First-principles data

At the optB88-vdW level, a neutral Nb vacancy in NbWS4 (P1) (36-atom cell, from the pure elements) (remark: doubtful: it includes the strain energy of another functional's geometry) shows a defect formation energy of 6.5 eV.
According to vdW-DF2, a (100)-oriented surface of bismuth oxyselenide (Bi2O2Se) (#15) (thickness t = 4.1 Å) has an electron affinity of 2.9 eV.
At the HSE06+D3(BJ) level, a neutral Cu interstitial in Bi3SbS3Te3 (#8) (supercell size: 30 atoms) shows a theoretical gap between filled and empty levels of 0.000 eV.
According to PET-MAD-S 1.6 (machine-learned potential), SrPd2Al (#59) has a shear modulus (Hill average) of 23.15 GPa, a Young's modulus (Hill average) of 61.05 GPa, a Poisson's ratio (Hill average) of 0.318, a longitudinal speed of sound in a polycrystal of 3.758 km/s, a transverse speed of sound in a polycrystal of 1.940 km/s and an elastic Debye temperature of 230.4 K.
According to HSE06, the (11-20) surface of CaPtP (P-6m2) (4.0 Å film) (remark: doubtful: it includes the strain energy of another functional's geometry) has a surface energy of 1.1 J/m².
According to r2SCAN, a (001)-oriented surface of ordered Sn0.25Ge0.75 (#63) (H-capped slab of thickness 8.3 Å) has a surface energy relative to the bulk and H2 molecules of 0.348 J/m².
According to HSE06, Hf on the Lu site in C-type lutetium pyrosilicate (sublattice concentration 1/6) (remark: doubtful: it includes the strain energy of another functional's geometry) has a substitution energy of 2.8 eV.
According to r2SCAN+rVV10, the neutral Mo vacancy (site 2 of 2) in Mo3VSe8 (#187) (supercell size: 36 atoms) has a density of states within about 0.4 eV of the Fermi level of 0.306 states/eV per atom, a spin polarisation near the Fermi level of 1.42 % and a largest spin moment on one atom of 1.116 μB.
At the r2SCAN level, a (100)-oriented surface of Nb2VSi2 (#127) (thickness t = 13.0 Å) shows a density of states within about 0.2 eV of the Fermi level of 0.626 states/eV per atom.
According to r2SCAN+SOC, a neutral Ru interstitial in Ca2RuIr3Si4 (P-4m2) (40-atom cell) has a density of states within about 0.4 eV of the Fermi level of 0.390 states/eV per atom.
According to SOGGA, the (010) surface of Sr2Cu (Pnma) (8.6 Å film) (remark: doubtful: it includes the strain energy of another functional's geometry) has a surface energy of 0.6 J/m².
At the HSE06 level, a (100)-oriented surface of InGaWO6 (#113) (thickness t = 4.7 Å) shows an electron affinity of 4.8 eV.